DFT results

Task: estimate the rev-vdW-DF2 result for a 3-atom Co cluster on α-cristobalite SiO2(101) with 2.4 OSiMe3 and 2.4 OH per nm² (lowest form found, unreacted with the surface) (remark: the same calculation in r2SCAN+rVV10 missed its lab check; may include a change of the surface itself; an atom lies within the surface; rests on an intact structure that is metastable against reacting with the surface; the flat form isn't level).
Answer: per-atom dissociation energy of the supported cluster into isolated adatoms 1.73 eV, E_(N−1) + E1 − EN (adsorbed clusters and isolated adatom) 2.69 eV, excess energy per atom relative to the bulk metal 2.86 eV and energy released per atom on forming the adsorbed cluster from free gas-phase atoms (positive if exothermic) 2.32 eV

Task: estimate the RPBE result for Mg at the Σ11 (113) symmetric tilt boundary about [1-10] in fcc Al (solute concentration per unit boundary area: 1.08 nm⁻²) (remark: the same calculation in r2SCAN missed its lab check).
Answer: min. E_seg, E(most stable segregation site) − E(most stable site in bulk Al) -0.12 eV

Q: What does ωB97M-V//ωB97X-D3(BJ) give for the gas-phase dissociation Co(CO)2(NO)(NCMe)⁻ (in loosely held pieces) → Co(CO)2(NO)⁻ + MeCN (NCMe: acetonitrile) (remark: not checked against measurements; the ion may have a lower form; spin-contaminated)?
A: The dissociation energy D_0 is 0.46 eV.

Q: What does RPBE ΔSCF on r²SCAN+rVV10 geometries give for a Cl atom (in Cl3Nb; bonded to Nb, and to Si of the surface; Cl-Nb 2.91 Å, Cl-surface Si 2.13 Å) of reacted NbCl5 (split into Cl3Nb (on Ni and Si), Cl (on Si) and Cl (on Ni and Si)) on clean NiSi(010) (Pnma setting, b the shortest axis) (surface coverage 0.89 nm⁻²) (remark: not checked against measurements; the thin slab distorts; the surface is metastable, as it has a lower form; other products may be lower)?
A: The ΔEB(Cl 2p3/2) + Φ(adsorbate-free surface), relative to the average over 5 Cl bonded to Nb in gaseous NbCl5 is -2.61 eV.

Q: What does RPBE//rev-vdW-DF2 give for the decomposition of SiH2OCH(CH3)2* into SiHOCH(CH3)2* and H* over Si/Ti-terminated TiSi2(131) in the C54 phase (lattice constants ordered a < b < c)?
A: The transition-state energy relative to the adsorbed reactant is 0.75 eV.

Task: estimate the RPBE//rev-vdW-DF2 result for the reaction BH3* + Cl* → BH2* + HCl* on Ir(111) precovered with 7.8 Cl per nm² (cell cross-section 1.03 nm^2) (remark: the layer rearranges into a higher form than its reference, and a lower one may exist; the search may have missed a lower arrangement of the layer; further bonds break past the saddle).
Answer: transition-state energy relative to the separately adsorbed reactants 0.93 eV

Q: What does r²SCAN-D4//ωB97X-D3(BJ) give for the gas-phase protolysis Nb((CH3)3CN)(N(CH3)2)3 + CH3CH(CH3)OH → Nb(CH3CH(CH3)O)((CH3)3CN)(N(CH3)2)2 + HN(CH3)2 (remark: the same calculation in ωB97M-V missed its lab check on transition metals' reaction enthalpies)?
A: The enthalpy of reaction at 298 K is -64.7 kJ/mol.

Q: What does GGA-PBEsol give for the band of the Si-N stretch of NH bonded to Ru and Si (one mode per cell) at the reacting site after the step N-H* + Ru(EtCp)(dmpd) → N-Ru(EtCp)* + Hdmpd (dmpd = 2,4-dimethylpentadienyl) on β-Si3N4(0001) with 6.0 NH2/nm² and 6.0 NH/nm² (supercell cross-section 1.5 nm²) (remark: the product may have lower forms)?
A: The d_avg of the bonds involved in the stretching mode is 1.713 Å.

Q: What does DD-r²SCAN give for a native Al interstitial in corundum (alumina) (M_tot = 1 μ_B at q = 0, M_tot = 0 μ_B at q = -1, metastable state at q = -1)?
A: The (0/−) acceptor level above the valence band is 8.74 eV and the (0/−) acceptor level below the conduction band is 1.41 eV.

Task: estimate the PBEsol on HSE06 geometries result for N on O's site next to a vacancy of O in rutile GeO2 in P42/mnm (charge 0, spin 1/2, about C2v symmetry, nucleus: Ge with 5 O at 1.83 to 1.87 Å, with the most spin) (remark: this charge is never the stable one).
Answer: integrated spin magnetization in the atom's Voronoi volume 0.155 electrons

Task: estimate the r²SCAN+rVV10//rev-vdW-DF2 result for Si2Cl6* splitting into 2 SiCl3* on Si-terminated NbSi2(10-12) precovered with 3.9 Si per nm² (cell cross-section 1.53 nm^2) (remark: the same calculation in rev-vdW-DF2 missed its lab check on clean surfaces' barriers; the search may have missed a lower arrangement of the layer; DFT didn't follow the whole path).
Answer: transition-state energy relative to the adsorbed reactant 0.48 eV and transition-state energy relative to the gas-phase reactant -0.13 eV

Task: estimate the DD-r²SCAN result for Ga-site Zn adjacent to Ga-site Al in α-gallium nitride (μ_tot(q = 0) = 1 μB, μ_tot(q = -1) = 0 μB).
Answer: offset ΔQ of the potential energy curve minima for charge states 0 and -1 2.04 amu^½ Å and ΔR_max between charge states 0 and -1 0.19 Å

Q: What does LAK on r²SCAN geometries give for an O atom (bonded to 1 In and 2 Ga; 2.15 Å from the defect) at interstitial H (charge +1; as a hydroxyl; nearest metals In at 2.6 Å, Ga at 2.7 Å, In at 2.7 Å, In at 2.8 Å and In at 2.8 Å) in a-InGaZnO (In:Ga:Zn = 3:1:1) (remark: such values missed their lab check; a learned potential made the glass)?
A: The electric quadrupole coupling constant C_Q of the O-17 nucleus is 5.43 MHz.

Q: What does RPBE give for O diffusion along the bcc Ta Σ3[1-10](111) STGB (remark: the same calculation in r2SCAN missed its lab check)?
A: The energy of substitutional O relative to the lowest-energy O configuration there is 0.46 eV and the E(O_i) − E(most stable O state there) is 0.00 eV.

Q: What does r²SCAN-D4/SMD//B3LYP-D4 with no outer waters give for the formation of [WO2(C2HO4)2(C2H2O4)(H2O)] and H2O from [WO2(C2HO4)(C2H2O4)(OH)(H2O)] and C2H2O4 in aqueous solution (ligand, in any protonation state: oxalate) (remark: not checked against measurements, and ωB97M-V/SMD's mean absolute error on binding constants is 9.3 log units)?
A: The base-10 logarithm of the equilibrium constant at 25 °C is -4.7.

Q: What does HSE give for O-site N adjacent to O-site N in tetragonal rutile tin dioxide (charge +1, spin 1/2, about C1 symmetry, nucleus: Sn with 5 O at 2.03 to 2.08 Å and 1 N at 2.13 Å, 2.13 Å from the atom with the most spin) (remark: this charge is never the stable one; the isotropic part lacks core polarization)?
A: The A(¹¹⁹Sn) principal value (smallest in magnitude) is 321 MHz, the principal ¹¹⁹Sn hyperfine coupling constant of intermediate magnitude is 324 MHz and the largest-magnitude ¹¹⁹Sn A-tensor principal component is 349 MHz.

Q: What does B3LYP-D4/C-PCM with no outer waters give for [NbOBr(OH)2(H2O)2] in aqueous solution (distorted octahedral, S = 0)?
A: The d(Nb–Br) is 2.672 Å, the Nb–O_oxo distance is 1.724 Å, the shortest distance from Nb to a coordinated hydroxide oxygen is 1.925 Å, the longest Nb–OH bond is 1.939 Å, the shortest Nb–Ow bond distance is 2.281 Å and the Nb–H2O bond length (max) is 2.427 Å.

Q: What does HISS give for O_i in a-InGaZnO4 (quench rate 3 K/ps) (remark: a learned potential made the glass; not checked against measurements; it may sooner change its charge at most sites; a lower hop is often missed)?
A: The standard deviation over sites of the lowest single-hop barrier (charge 0, the O-O bond passes to another pair of O) is 0.30 eV.

Task: estimate the harmonic transition-state theory on rev-vdW-DF2 result for the reaction SiCl* → Cl* + Si* on Ru/Si-terminated CsCl-type RuSi(110) precovered with 6.2 P per nm² (cell cross-section 0.97 nm^2) (remark: this method missed its lab check on clean surfaces' barriers; the barrier may be too high, as the path starts above the reactants' lowest state; the surface itself rearranges).
Answer: log10 of the forward rate coefficient in s⁻¹ at 200 °C 5.6, log10 of the forward rate coefficient in s⁻¹ at 300 °C 6.9 and log10 of the forward rate coefficient in s⁻¹ at 400 °C 7.8

Q: What does r²SCAN+rVV10 with HSE06 band edges + a hydrogenic model with r²SCAN's band mass give for Se-site I in rhombohedral bismuth selenide in No. 166 (6c Wyckoff site, 3-fold coordinated by bismuth at 2.85 Å on average, optimal growth conditions for incorporation, iodine and selenium chemical potentials of -1.06 and -0.73 eV relative to the pure elements) (remark: not checked against measurements)?
A: The charge-state 0 formation energy (EF at the VB maximum) is 0.70 eV.

Q: What does r²SCAN give for a Zn atom (bonded to 4 O; 3.82 Å from the defect) at interstitial H (charge +1; as a hydroxyl; nearest metals In at 2.4 Å, Zn at 2.4 Å, In at 2.7 Å, Zn at 2.7 Å and In at 2.7 Å) in amorphous In-Zn oxide (In:Zn = 1:1) (remark: not checked against measurements; a learned potential made the glass; without the cell's charged background, about 0.2 eV higher per unit of positive charge; with the core hole its sign may differ)?
A: The Zn 1s XPS binding energy shift (initial-state approximation) referenced to the mean of all Zn sites in the defect-free film is -0.07 eV and the ΔEB(Zn 1s, initial state) with respect to the same site in the defect-free cell is 0.16 eV.

Q: What does rev-vdW-DF2 give for Zn/InAs(110) (single adatom, bare surface) (remark: the same calculation in r2SCAN+rVV10 missed its lab check on barriers)?
A: The adatom migration barrier for hopping in the most favourable direction is 0.365 eV and the Ea for hopping along the second-fastest diffusion direction is 0.521 eV.

Task: estimate the GGA-PBEsol result for the band of the symmetric C-H stretch of CH3 bonded to Ru (one mode per cell) at the reacting site after the step Pt(MeCp)Me3 → Pt(MeCp)Me2* + Me* on Ru(0001), with a quarter layer of O in hcp hollows (2×2) (1.0 nm² cell) (remark: such values missed their lab check in r2SCAN+rVV10; the product may have lower forms).
Answer: harm. freq. 2915 1/cm

Task: estimate the HISS result for interstitial O near the interface of SiO2 on Si(110) (5.7 Å into the amorphous SiO2 from interface 2, bonded to 1 H + 1 O at charge 0, bonded to 1 H + 1 Si at charge -2) (remark: one site in one model; a metastable level in HSE06; the defect moves or rebonds away from this site; not converged with the cell's size; the same calculation in HSE06 missed its lab check).
Answer: E(-1/-2) − EV, with EV of Si 0.60 eV